First-principles data

TaNb3CN3 in Pmm2 | PBE | V/N 11.0 A^3/atom
GeSc2Se2Te2 in I-4m2 | LDA | V/N 25.0 A^3/atom